Calculated properties

With PBEsol, we obtain for monoclinic Ru₃Sb₄ (space group C2/m, monoclinic) (+0.75% axial strain in the [010] direction) a maximum first-shell Sb–neighbour separation r_max of 2.799 angstrom and a mean ε_trans of -0.317 %. Calculations on orthorhombic ordered Ga₀.₈₇₅Al₀.₁₂₅Sb (space group Pmm2, orthorhombic) with PBEsol yield a maximum first-shell Sb–neighbour separation r_max of 2.665 angstrom. Calculations on BiSbSeTe2 (space group P21/m) (+0.8% biaxial strain in the (010) plane) with PBE+D3(BJ) yield a maximum first-shell Sb–neighbour separation r_max of 3.260 angstrom and a strain perpendicular to the (010) plane of -0.441 %. Calculations on orthorhombic In₄B₄As₃Sb₅ (space group Pmm2, orthorhombic) (+1.5% axial strain in the [100] direction) with r2SCAN yield a maximum first-shell Sb–neighbour separation r_max of 2.372 angstrom and a mean ε_trans of -0.424 %. With PBEsol, we obtain for monoclinic InGa₃Al₂Sb₆ (space group Cm, monoclinic) (-1.6% axial strain in the [010] direction) a maximum first-shell Sb–neighbour separation r_max of 2.788 angstrom and a mean ε_trans of 0.398 %. Calculations on orthorhombic indium antimonide (space group Pmmn, orthorhombic) with PBE yield a maximum first-shell Sb–neighbour separation r_max of 3.295 angstrom. With PBEsol, we obtain for orthorhombic GaAl₂AsSb₂ (space group Imm2, orthorhombic) (at 3 GPa) a maximum first-shell Sb–neighbour separation r_max of 2.630 angstrom and a relative change in volume ΔV/V0 of -4.566 %. Calculations on orthorhombic ordered In₀.₂₅Ga₀.₇₅As₀.₅Sb₀.₅ (space group Amm2, orthorhombic) (+1.5% equibiaxial strain in (010)) with r2SCAN yield a maximum first-shell Sb–neighbour separation r_max of 2.770 angstrom and a strain perpendicular to the (010) plane of -0.775 %. With PBEsol, we obtain for orthorhombic ordered AlP₀.₂₅Sb₀.₇₅ (space group Pmm2, orthorhombic) (+1% equibiaxial strain in (001)) a maximum first-shell Sb–neighbour separation r_max of 2.707 angstrom and a strain perpendicular to the (001) plane of -1.044 %. With PBEsol, we obtain for monoclinic ordered In₀.₅Ga₀.₅P₀.₅Sb₀.₅ (space group Pm, monoclinic) (-2.25% axial strain in the [100] direction) a maximum first-shell Sb–neighbour separation r_max of 2.758 angstrom. With PBE, we obtain for monoclinic TaSbO₅ (space group Pm, monoclinic) (+1.2% axial strain in the [010] direction) a maximum first-shell Sb–neighbour separation r_max of 2.136 angstrom and a mean ε_trans of -0.055 %. With r2SCAN, we obtain for monoclinic Ga₃Al₃As₂Sb₄ (space group Cm, monoclinic) (-2.4% equibiaxial strain in (100)) a maximum first-shell Sb–neighbour separation r_max of 2.671 angstrom and a strain perpendicular to the (100) plane of 1.457 %. With PBE, we obtain for BiSbO4 (space group Cmmm) a maximum first-shell Sb–neighbour separation r_max of 2.100 angstrom. With PBE, we obtain for monoclinic ordered In₀.₅Ga₀.₅P₀.₂₅Sb₀.₂₅As₀.₅ (space group C2, monoclinic) (at 6 GPa) a maximum first-shell Sb–neighbour separation r_max of 2.745 angstrom and a relative change in volume ΔV/V0 of -8.835 %. With PBE, we obtain for orthorhombic cadmium antimonide (space group Pbca, orthorhombic) a maximum first-shell Sb–neighbour separation r_max of 3.171 angstrom. With r2SCAN+D3(BJ), we obtain for Sb4S3Se3 (space group P21/m) (-1% biaxial strain in the (001) plane) a maximum first-shell Sb–neighbour separation r_max of 3.460 angstrom and a strain perpendicular to the (001) plane of 1.000 %. Calculations on orthorhombic GeSb₂Se₂Te₂ (space group Imm2, orthorhombic) (at 0.5 GPa) with PBEsol yield a maximum first-shell Sb–neighbour separation r_max of 3.187 angstrom and a relative change in volume ΔV/V0 of -1.228 %. Calculations on orthorhombic ordered AlAs₀.₅Sb₀.₅ (space group C222, orthorhombic) (-1.5% axial strain in the [100] direction) with PBEsol yield a maximum first-shell Sb–neighbour separation r_max of 2.655 angstrom and a mean ε_trans of 0.511 %. Calculations on Sb2Se3 (space group Pnma) with PBE+D3(BJ) yield a maximum first-shell Sb–neighbour separation r_max of 3.110 angstrom. With PBE+D3(BJ), we obtain for Sb4Se3Te3 (space group Pmn21) a maximum first-shell Sb–neighbour separation r_max of 3.537 angstrom. With PBE+D3(BJ), we obtain for β-Sb2Te3 (space group C2/m) (at 1 GPa) a maximum first-shell Sb–neighbour separation r_max of 3.251 angstrom and a relative change in volume ΔV/V0 of -2.828 %. Calculations on monoclinic InB₂N₂Sb (space group Cm, monoclinic) (at 3 GPa) with PBEsol yield a maximum first-shell Sb–neighbour separation r_max of 2.274 angstrom and a relative change in volume ΔV/V0 of -9.322 %. Calculations on monoclinic Ca₂FeSbO₆ (space group P2₁/m, monoclinic) (+1.5% equibiaxial strain in (100)) with PBE (remark: not the ground state) yield a maximum first-shell Sb–neighbour separation r_max of 2.061 angstrom and a strain perpendicular to the (100) plane of -1.218 %. Calculations on costibite CoSbS (space group Pmn21) (-2% biaxial strain in the (100) plane) with PBEsol yield a maximum first-shell Sb–neighbour separation r_max of 2.524 angstrom and a strain perpendicular to the (100) plane of 1.551 %.